Calculated properties

tetragonal Ca2ScNbO6 (I4/m)
functional: SevenNet-l3i5 (machine-learned potential)
volume: 12.8 Å³/atom

Sc2SnO5 (Pnma)
functional: PBE
remark: doubtful: it includes the strain energy of another functional's geometry
ΔHf: -2.66 eV per atom

rhombohedral Fe3GaO6 (R3), (0001)-plane biaxial strain: +1%, cell clamped out of plane
functional: LDA
highest spin magnetic moment among all atomic sites: 3.662 μB

Sn2InAl3O8 (Cm)
functional: PBEsol
volume: 13.5 Å³/atom

BiMn3F12 (Im-3m)
functional: r²SCAN
highest spin magnetic moment among all atomic sites: 3.850 μB

LaMnAu2 (P4/mmm), +2% biaxial strain in the (001) plane
functional: PET-OMat-S (machine-learned potential)
strain energy: 3.779 meV atom⁻¹
average of the two in-plane principal stresses (tension taken as positive): 1.404 GPa

tetragonal YAg2 (I4/mmm), applied [110]–[001] shear of +1.5%
functional: PBE
average nearest-neighbor distance: 3.024 Å
minimum first-shell coordination distance d_min of Y: 3.059 Å
maximum first-shell bond length around yttrium: 3.096 Å

W3MoSe4Te4 (Pmm2), +2% uniaxial strain along [001], other dimensions held
functional: PBE+D3(BJ)
average nearest-neighbor distance: 2.603 Å
minimum first-shell coordination distance d_min of Mo: 2.549 Å
maximum first-shell bond length around molybdenum: 2.732 Å

orthorhombic YAgSTe (Pmm2), (001) biaxial strain, ε = +2%
functional: PET-OMat-S+D3(BJ) (machine-learned potential)
volume: 25.0 Å³/atom

Ba6GeN2Te (P-6m2)
functional: HSE06@PBE
remark: doubtful: the step to a band edge, which was taken from another method's bands, may not hold here
theoretical minimum direct band gap: 0.705 eV

tetragonal BaCaTi2O6 (P4/mmm)
functional: PBEsol
conduction-band effective mass: 0.55 m_e

tetragonal NaLaTi2O6 (I-42m)
functional: LDA
remark: doubtful
conduction-band effective mass: 0.77 m_e